amorphous indium gallium zinc oxide with an atomic ratio of In:Ga:Zn = 2:1:1, Ga atom (neighbours O at 1.79, 1.80 and 1.82 Å; nearest metal In at 2.96 Å; 1.85 Å from the defect) at an O vacancy (charge +1; the missing O was bonded to 2 In and 1 Ga; nearest metals Ga at 1.8 Å, In at 2.1 Å, In at 2.4 Å, In at 2.8 Å and Ga at 3.4 Å)
functional: HSE06 on r2SCAN geometries
remark: not checked against measurements; a learned potential made the glass; this method's Ga and In couplings were 30 to 70% too small in two measured radicals; the isotropic part lacks core polarization; this form is never the stable one in HSE06
⁶⁹Ga isotropic hyperfine coupling constant: 279 MHz
⁶⁹Ga principal hyperfine coupling (smallest in magnitude): 239 MHz
⁶⁹Ga hyperfine coupling Ayy (intermediate-magnitude principal value): 242 MHz
⁶⁹Ga hyperfine principal value (largest in magnitude): 356 MHz

GaN in the flat-layer P6_3/mmc-type hexagonal structure (planarity imposed), 4.17% of cation sites occupied by Sb, unstressed, disorder represented by a single Ga46Sb2N48 quasirandom cell
functional: PBEsol
remark: not checked against measurements
a: 3.311 Å
cell parameter c: 4.883 Å

Σ5 (310)[001] symmetric tilt grain boundary in θ-CuAl2
functional: r2SCAN
remark: not checked against measurements; may include another fault beside the boundary
grain boundary formation energy: 0.273 J/m^2
excess volume per unit area: 0.07 Å

a shorted capacitor of tetragonal (P4mm) PbTiO3 (001) between Ni-ended NiAl(001) electrodes, 17 cation planes thick, ending in TiO2, CsCl-type NiAl strained to fit the film, abrupt single-domain model, at the interface that the polarization points toward
functional: r2SCAN+rVV10
remark: not checked against measurements
2D density of Ti(film)···Al(electrode) close contacts: 6.6 per nm²
minimum Ti(film)–Al(electrode) interatomic distance d_min: 3.20 Å
⟨d⟩ of Ti(film)–Al(electrode) contacts: 3.20 Å